Calculated properties

| compound | space group | case | method | calculated energy gap [eV] |
|---|---|---|---|---|
| Mn-Ir-Cu compound MnIrCu₂ | I4/mmm | - | r²SCAN | 0.00 |
| cesium potassium indium chloride (Cs₂KInCl₆) | R3̄ | - | HSE06 | 5.08 |
| PtHf₂S₅Se | P3m1 | +1% uniaxial strain along [1-100] | LDA | 0.38 |
| Sc-Cu-Sn compound ScCuSn | P6₃mc | on the lattice of ScPtSn | HSE06 | 0.00 |
| In₃PSb₂ | Imm2 | - | PBE0-1/3+SOC | 1.29 |
| ordered Zn₀.₅Cd₀.₂₅Hg₀.₂₅S₀.₇₅Se₀.₂₅ | Pm | -1.2% biaxial strain in the (001) plane | RS-DDH | 1.63 |
| SrCaTe6 | P-4 | - | HSE06 | 1.15 |
| CaNb2O6 | C2/m | on the lattice of CaV2O6 | GGA-PBEsol | 3.88 |